Computed values

Pt(MeCp)Me3 adsorbed on hydroxylated rutile SnO2(110), with 4.7 terminal OH and 4.7 bridging OH per nm², coverage 0.78 per nm², intact / r2SCAN+rVV10 (remark: the gap nearly closes, so it's sensitive to the cell and method) / adsorption-induced deformation energy of the surface 0.02 eV / E(adsorbate in adsorbed geometry) − E(relaxed free adsorbate) 0.01 eV / interaction energy of the deformed adsorbate and surface -0.72 eV / nonlocal dispersion component of E_ads -0.52 eV
CHF3 adsorbed on hydroxylated anatase TiO2(001), with 4.7 terminal OH per nm², coverage 0.78 per nm², intact / r2SCAN+rVV10 (remark: the real surface's reconstruction is left out) / adsorption-induced deformation energy of the surface 0.02 eV / E(adsorbate in adsorbed geometry) − E(relaxed free adsorbate) 0.01 eV / interaction energy of the deformed adsorbate and surface -0.39 eV / nonlocal dispersion component of E_ads -0.16 eV / ΔZPVE upon adsorption 0.02 eV / highest normal-mode wavenumber of the adsorbate in the harmonic approximation 3140 cm⁻¹